Computed values

Crystal & System & Theory & Remark & Hf 4f7/2 core-level binding energy (CLBE, from the surface's pre-adsorption vacuum level, aligned to one measured peak) [eV] \\
\hline
surface-fluorinated ($\bar{1}$11)-oriented monoclinic HfO$_{2}$ (fluorine areal density 18.3 nm⁻²) & surface Hf atom (bonded to 4 F and O, and to N of the adsorbate; 0.1 Å above the adsorbate-free surface's top heavy atom) beside intact adsorbed Hf(NEtMe)4, θ = 0.76 nm⁻² & PBEsol ΔSCF on r2SCAN+rVV10 geometries & its lab check passed, but had no case like this; the surface is metastable, as it has a lower form; its calibration, in a metal, may not carry over; a bond of the surface opens; less sure, as electrons probably drifted into a level that the hole pulls down; less sure for a transition metal in a compound & 23.70 \\